Calculated properties

When CoNi3 (P4/mmm) is calculated with PBEsol+DMFT, the largest local d moment surviving at long times in the paramagnet is 1.127 μ_B, the maximum equal-time d-shell moment is 1.703 μ_B and the ratio of the quasiparticle effective mass to the band mass is 2.470.